{"formula": "Ti7Ga4B8(0001)", "sg": "P-6m2", "xc": "r2SCAN", "specific surface energy [J/m2]": 0.94}
{"formula": "K3BiO(22-1)", "sg": "Cm", "xc": "r2SCAN+rVV10", "remark": "may be polar", "specific surface energy [J/m2]": 0.34}
{"formula": "zirconium diantimonide(210)", "sg": "Pnma", "xc": "r2SCAN", "specific surface energy [J/m2]": 0.75}
{"formula": "tungsten diboride(010)", "sg": "Pmmn", "xc": "r2SCAN", "specific surface energy [J/m2]": 3.36}
{"formula": "Ti3Ru6AlSi2(011)", "sg": "Immm", "xc": "r2SCAN", "specific surface energy [J/m2]": 2.72}
{"formula": "LiLaCuAl(311)", "sg": "F-43m", "xc": "r2SCAN", "specific surface energy [J/m2]": 0.93}
{"formula": "MoZn4In7Sn4Sb16", "sg": "P-4", "case": "(111) surface", "xc": "r2SCAN+rVV10", "specific surface energy [J/m2]": 0.65}
{"formula": "Ag3VTe4(111)", "sg": "P-43m", "xc": "r2SCAN", "remark": "may be polar", "specific surface energy [J/m2]": 0.35}
{"formula": "YBiSc2(BO3)4(010)", "sg": "P1", "xc": "r2SCAN", "specific surface energy [J/m2]": 0.84}
{"formula": "V3OsBe8(11-20)", "sg": "P3m1", "xc": "r2SCAN", "specific surface energy [J/m2]": 3.26}
{"formula": "vanadium dioxide fluoride(31-2)", "sg": "C2/c", "xc": "r2SCAN+U+rVV10", "specific surface energy [J/m2]": 0.38}
{"formula": "Ac3Ge2C12", "sg": "P-3m1", "case": "(0001) surface", "xc": "r2SCAN+D4", "specific surface energy [J/m2]": 0.22}